Calculations on an O atom (bonded to 3 In; 1.79 Å from the defect) at interstitial H (charge +1; as a hydroxyl; nearest metals Zn at 2.5 Å, In at 2.8 Å, In at 2.9 Å, In at 2.9 Å and In at 3.0 Å) in amorphous mixed oxide of indium, gallium and zinc in the atomic proportions 10:1:1 with r²SCAN (remark: such values missed their lab check; a learned potential made the glass) yield a quadrupole coupling C_Q of ¹⁷O of -4.30 MHz and a field-gradient asymmetry η of 0.67.
With LAK on r2SCAN geometries, we obtain for an O atom (bonded to 2 In and 2 Zn; 3.01 Å from the defect) at an O vacancy holding one H (charge +1; as H on metal; the missing O was bonded to 3 Zn; nearest metals Zn at 1.7 Å, Zn at 1.8 Å, Zn at 2.7 Å, Zn at 2.9 Å and Zn at 3.2 Å) in indium zinc oxide (amorphous, 1 In per 2 Zn) (remark: such values missed their lab check; a learned potential made the glass) a quadrupole coupling C_Q of ¹⁷O of 2.19 MHz.
Calculations on an O atom (neighbours Ga at 1.84 Å (which has 4 O), Ga at 1.95 Å (5 O), Ga at 2.06 Å (5 O); 3.13 Å from the defect) at an O vacancy (charge 0; the missing O was bonded to 1 In, 1 Ga and 1 Zn; nearest metals Ga at 1.5 Å, In at 1.6 Å, Zn at 2.2 Å, Ga at 3.3 Å and Ga at 3.6 Å) in amorphous mixed oxide of indium, gallium and zinc in the atomic proportions 1:4:1 with LAK on r2SCAN geometries (remark: such values missed their lab check; a learned potential made the glass) yield a quadrupole coupling C_Q of ¹⁷O of 4.27 MHz and a field-gradient asymmetry η of 0.26.
With LAK on r2SCAN geometries, we obtain for an O atom (bonded to 4 In; 2.74 Å from the defect) at an O vacancy holding two H (charge +2; as one H on metal and a hydroxyl; the missing O was bonded to 4 In; nearest metals In at 2.0 Å, In at 2.3 Å, In at 2.4 Å, In at 2.9 Å and In at 4.0 Å) in In2O3 (amorphous) (remark: such values missed their lab check; a learned potential made the glass) a quadrupole coupling C_Q of ¹⁷O of 1.79 MHz.
Calculations on an O atom (bonded to 4 Zn; 3.09 Å from the defect) at interstitial H (charge -1; as a hydroxyl; nearest metals Zn at 2.4 Å, Zn at 2.6 Å, Zn at 2.7 Å, Zn at 2.9 Å and Zn at 3.0 Å) in indium zinc oxide (amorphous, 1 In per 5 Zn) with r²SCAN (remark: such values missed their lab check; a learned potential made the glass; it may ionize in a larger cell; metals trap two of the electrons, and in HSE06 such forms are almost never as stable as charge +1) yield a quadrupole coupling C_Q of ¹⁷O of -2.17 MHz and a field-gradient asymmetry η of 0.67.
With LAK on r2SCAN geometries, we obtain for an O atom (bonded to 2 Ga and 1 Zn; 3.73 Å from the defect) at an O vacancy holding two H (charge 0; as two H on metals; the missing O was bonded to 2 Ga and 1 Zn; nearest metals Ga at 1.7 Å, Ga at 1.9 Å, Zn at 2.0 Å, Zn at 3.0 Å and Ga at 3.1 Å) in gallium zinc oxide (amorphous, 2 Ga per 1 Zn) (remark: such values missed their lab check; a learned potential made the glass) a quadrupole coupling C_Q of ¹⁷O of 5.01 MHz.
With LAK on r2SCAN geometries, we obtain for an O atom (bonded to 2 Ga and 1 Zn at 1.86 to 1.96 Å) in gallium zinc oxide (amorphous, 1 Ga per 1 Zn) (quenched sample no. 7, free of defects) (remark: such values missed their lab check; a learned potential made the glass) a quadrupole coupling C_Q of ¹⁷O of 4.97 MHz.
Calculations on an O atom (bonded to 1 Ga and 2 Zn; 2.86 Å from the defect) at two interstitial H from a split H2 (charge 0; as one H on metal and a hydroxyl; the metals nearest to either H are Zn at 1.7 Å, Zn at 1.8 Å, Ga at 2.3 Å, Zn at 2.5 Å and In at 2.7 Å) in amorphous mixed oxide of indium, gallium and zinc in the atomic proportions 1:3:6 with LAK on r2SCAN geometries (remark: such values missed their lab check; a learned potential made the glass) yield a quadrupole coupling C_Q of ¹⁷O of 4.74 MHz.